First-principles data

With DFT-LDA, we obtain for LaAlO3 (perovskite) ((001) film at -1% biaxial strain, space group I4/mcm, pseudocubic axes a ≤ b, single domain at 0 K and fixed strain) (remark: not checked against measurements) a cross-plane relative permittivity εr from the D–E chord between ±1 MV/cm of 25.8, an out-of-plane induced polarization at 1 MV/cm of 2.20 μC/cm² and an energy stored per unit volume at a through-thickness field of 1 MV/cm of 1.12 J/cm³. Calculations on interstitial C (C_i) in m-hafnia (net spin 1 μB at charge +3 and 0 μB at charge +2, in a metastable form at charge +2) with HSE06 + one-dimensional multiphonon theory (remark: one charge is never the lowest (negative U); other routes probably dominate; such values missed their lab check badly, and real capture can be far faster) yield a direct multiphonon electron capture cross-section at 300 K, charge state +3 of 1.9e-17 cm², a direct multiphonon electron capture cross-section at 150 K, charge state +3 of 4.8e-18 cm², a direct multiphonon electron capture cross-section at 450 K, charge state +3 of 8.2e-17 cm², an electron trapping coefficient at 300 K via direct multiphonon emission, trap charge state +3 prior to capture of 1.7e-10 cm³/s and a thermal activation energy of σn near 300 K, electron capture at q = +3 of 0.08 eV. Calculations on LaScO3 (perovskite) ((001) film at +2% biaxial strain, space group P21/m) with GGA-PBEsol (remark: not checked against measurements) yield a lowest zone-centre optical mode frequency (20-atom cell, LO–TO splitting neglected) of 88 1/cm and a maximum zone-center optical frequency ω_max for the 20-atom cell excluding LO-TO splitting of 642 1/cm. With optB88-vdW//rev-vdW-DF2, we obtain for C2H5_ad → C2H4_ad + H_ad on the (010) facet of ScSi terminated by both Sc and Si (axis lengths c < a < b) (remark: the same calculation in rev-vdW-DF2 missed its lab check) an intrinsic activation energy of the surface step, from the adsorbed reactant of 0.85 eV. With HSE, we obtain for a vacant Ga site (Vac_Ga) in alpha-gallium nitride (charge -2, spin 1/2, about Cs symmetry, nucleus: Ga with 4 N at 1.92 to 1.95 Å, 1.93 Å from the atom with the most spin) (remark: the isotropic part lacks core polarization) a ⁶⁹Ga isotropic hyperfine coupling of -97.3 MHz and a ⁶⁹Ga anisotropic hyperfine parameter b (A∥ = a + 2b) of 3.22 MHz. Calculations on a defect pair of a C atom occupying an As lattice site and interstitial H (C_As–H_i) in zincblende gallium arsenide (F-43m, cubic) (charge 0, C3v symmetry, local vibrational mode: the highest of 4, mainly a stretch of C-H) with RPBE at r²SCAN's lattice yield a harmonic mode frequency ω (64-site supercell, Brillouin zone sampled at one point) of 2837 1/cm. Calculations on the etch step (*Si)SiCl3 + Cl(g) → *Si• + SiCl4(g) (Cl• breaking the last Si-Si back bond; once the site has reacted with 2 HCl) on Si(111), with one H on each top Si atom (1.15 nm² cell) with RPBE//r²SCAN+rVV10 (remark: not checked against measurements; without the halogen atom's spin-orbit coupling) yield an adsorption energy of the reactant in the initial state, negative when bound of -0.22 eV and a reaction energy ΔE = E(separated products) − E(separated reactants) of -3.48 eV. With DD-RSH-CAM, we obtain for Ir on Zr's site in monoclinic ZrO2 (P21/c) a distance between Ir and its nearest neighbor O in the +3 charge state of 1.89 Å, a displacement of Ir from the lattice site in charge state +3 of 0.13 Å, a distance between Ir and its nearest neighbor O in the +2 charge state of 1.85 Å, a displacement of Ir from the lattice site in charge state +2 of 0.30 Å, a distance between Ir and its nearest neighbor O in the +1 charge state of 1.90 Å and a displacement of Ir from the lattice site in charge state +1 of 0.26 Å.